DFT results

Q: What does DFT-PBEsol give for Sr$_2$HfFeO$_6$ [Fm$\bar{3}$m]?
A: The elastic constant C44 is 92.41 GPa, the largest spin moment on one atom is 1.655 μB, the Poisson's ratio (Hill average) is 0.258, the longitudinal speed of sound in a polycrystal is 6.861 km/s, the transverse speed of sound in a polycrystal is 3.917 km/s and the elastic Debye temperature is 567.4 K.

Q: What does rev-vdW-DF2 give for Hf3PtS2Se6 [P2/m] (-0.5% uniaxial strain along [010])?
A: The energy relative to the unstrained cell is 0.254 meV/atom and the uniaxial stress, positive in tension is -0.640 GPa.

Q: What does DFT (r2SCAN) give for CrV$_2$NbN$_4$ [Cmmm, #65]?
A: The lattice constant a is 5.941 Å, the lattice constant b is 8.571 Å, the lattice constant c is 3.003 Å, the density is 6.576 g/cm³ and the mean distance to the nearest neighbour is 2.097 Å.

Task: estimate the PET-OMat-S (machine-learned potential) result for Co3SiTe4 [I-42m].
Answer: volume 25 Å³ per atom

Task: estimate the DFT-PBEsol result for In$_4$AgTa$_5$ [P4/mmm, #123] (P = 4 GPa) (remark: doubtful).
Answer: reflectance at 589 nm 51.10 %, refractive index at 589 nm 2.617 and extinction coefficient at 589 nm 2.886

Q: What does DFT-PBEsol give for CoIr$_2$W [I4/mmm, #139] (ferromagnetic alignment)?
A: The density of states within about 0.4 eV of the Fermi level is 0.850 states/eV per atom, the spin polarisation near the Fermi level is -15.52 % and the largest spin moment on one atom is 1.190 μB.

Task: estimate the PET-MAD-S 1.6 (machine-learned potential) result for ordered Ba$_{0.5}$Ca$_{0.5}$N$_2$ [C2, #5] (+3% [001]/[010] shear strain).
Answer: energy relative to the unstrained cell 1.566 meV/atom and shear stress 1.041 GPa

Q: What does PET-OMat-S (machine-learned potential) give for AgHgInTe3 [Cc]?
A: The bulk modulus is 33 GPa.

Task: estimate the r²SCAN+D3(BJ) result for C2H2Cl4 [P21/c] (remark: doubtful).
Answer: hole mass (harmonic mean over directions) 3.093 m_e

Q: What does SevenNet-0 (machine-learned potential) give for Al$_2$Ba$_2$O$_5$ [P4/mmm, #123]?
A: The energy of formation is -2.8 eV per atom.

Task: estimate the HISS result for KPF6 [R-3] (+5.4% shear strain between [0001] and [11-20]).
Answer: calculated smallest direct gap 11.42 eV and hole mass (harmonic mean over directions) 6.110 m_e

Task: estimate the hybrid DFT (HSE06) result for Pd$_2$La$_3$Ge$_2$ [Immm, #71].
Answer: volume 26 Å³ per atom

Task: estimate the SevenNet-0 (machine-learned potential) result for Ni$_5$V [Cmmm, #65] (+1.5% [001] uniaxial strain).
Answer: volume 11 Å³ per atom

Task: estimate the TASK result for CdPb$_3$Se$_4$ [Amm2, #38] (P = 4 GPa).
Answer: onset of strong absorption (10 per μm) 2.256 eV, reflectance at 589 nm 39.31 %, refractive index at 193 nm 1.276 and extinction coefficient at 193 nm 2.073

Q: What does MACE-MPA-0 (machine-learned potential) give for Hf6Al2O [P-3m1]?
A: The volume is 18 Å³ per atom.

Q: What does rev-vdW-DF2 give for Li$_2$GeBr$_4$ [I4/mmm, #139]?
A: The hole mass (harmonic mean over directions) is 0.183 m_e.